DFT results

[r²SCAN+U] CrSb(SeO3)4 [P2_1/c]: Sb NQCC (absolute value) = 72.0 MHz, highest Sb NQR frequency = 21.1 MHz
[DFT-r2SCAN] ZrGeSi [Cmcm]: Ge NQCC (absolute value) = 58.1 MHz, highest Ge NQR frequency = 9.68 MHz, EFG V_zz (Si) = 3.00 ×10²¹ V/m², quadrupole asymmetry parameter for silicon = 0.68
[DFT-r2SCAN] MnNiPtAl [I-4m2]: Ni NQCC (absolute value) = 11.1 MHz, highest Ni NQR frequency = 5.54 MHz, EFG V_zz (Al) = 0.07 ×10²¹ V/m², quadrupole asymmetry parameter for aluminum = 0.00, Al NQCC (absolute value) = 0.236 MHz, highest Al NQR frequency = 0.071 MHz
[DFT-r2SCAN] Zr2NH2 [P-3m1]: N NQCC (absolute value) = 0.171 MHz, highest N NQR frequency = 0.128 MHz, EFG V_zz (H) = 0.05 ×10²¹ V/m², quadrupole asymmetry parameter for hydrogen = 0.00, H NQCC (absolute value) = 0.0032 MHz, highest H NQR frequency = 0.0024 MHz
[r²SCAN+rVV10] Cs2SrPbSb2 [Ibam]: Sb NQCC (absolute value) = 233 MHz, highest Sb NQR frequency = 62.1 MHz
[DFT-r2SCAN] MgHfRh2Ga2 [P-3m1]: Hf NQCC (absolute value) = 574 MHz, highest Hf NQR frequency = 123 MHz, EFG V_zz (Rh) = 10.9 ×10²¹ V/m², quadrupole asymmetry parameter for rhodium = 0.00, EFG V_zz (Ga) = 12.6 ×10²¹ V/m², quadrupole asymmetry parameter for gallium = 0.00
[DFT-r2SCAN] LaCuAl [P2_1/c]: Cu NQCC (absolute value) = 34.0 MHz, highest Cu NQR frequency = 17.0 MHz, EFG V_zz (Al) = -1.44 ×10²¹ V/m², quadrupole asymmetry parameter for aluminum = 0.86, Al NQCC (absolute value) = 5.11 MHz, highest Al NQR frequency = 1.38 MHz
[r²SCAN+rVV10] ZrGeTe3 [Pnma]: Ge NQCC (absolute value) = 11.9 MHz, highest Ge NQR frequency = 1.89 MHz
[DFT-r2SCAN] CsCu3Sc2S5 [Cmcm]: Sc NQCC (absolute value) = 8.36 MHz, highest Sc NQR frequency = 1.76 MHz
[DFT-r2SCAN] K3LiBe2H8 [P-3m1]: Be NQCC (absolute value) = 0.294 MHz, highest Be NQR frequency = 0.147 MHz
[r²SCAN+rVV10] BaCaMnS3 [Cmcm]: Ca NQCC (absolute value) = 0.546 MHz, highest Ca NQR frequency = 0.117 MHz, EFG V_zz (Mn) = -2.94 ×10²¹ V/m², quadrupole asymmetry parameter for manganese = 0.29, Mn NQCC (absolute value) = 23.5 MHz, highest Mn NQR frequency = 6.93 MHz
[DFT-r2SCAN] PdAu2Bi [P4/mmm]: Bi NQCC (absolute value) = 407 MHz, highest Bi NQR frequency = 67.9 MHz
[DFT-r2SCAN] TiTaRhAu [P4mm]: Ta NQCC (absolute value) = 739 MHz, highest Ta NQR frequency = 158 MHz, EFG V_zz (Rh) = -13.0 ×10²¹ V/m², quadrupole asymmetry parameter for rhodium = 0.00
[DFT-r2SCAN] Ca2MnAs2 [Ibam]: Mn NQCC (absolute value) = 12.0 MHz, highest Mn NQR frequency = 3.39 MHz, EFG V_zz (As) = -2.26 ×10²¹ V/m², quadrupole asymmetry parameter for arsenic = 0.47, As NQCC (absolute value) = 17.0 MHz, highest As NQR frequency = 8.80 MHz
[r²SCAN+rVV10] C10H16Cl2N2O4 [P21/c]: Cl NQCC (absolute value) = 68.0 MHz, highest Cl NQR frequency = 34.1 MHz
[r²SCAN+rVV10] Rb2MnS2 [Ibam]: Mn NQCC (absolute value) = 15.7 MHz, highest Mn NQR frequency = 4.71 MHz, EFG V_zz (S) = -2.58 ×10²¹ V/m², quadrupole asymmetry parameter for sulfur = 0.20, S NQCC (absolute value) = 4.33 MHz, highest S NQR frequency = 2.18 MHz